First-principles data

## gaseous Ru(O)H⁺, triplet, cation of: hydridooxoruthenium
r²SCAN-D4//ωB97X-D3(BJ) results
remark: the singlet is spin-contaminated, so the true gap may differ much; a ground state's spin is unsure
electronic energy of the singlet relative to the triplet: 0.16 eV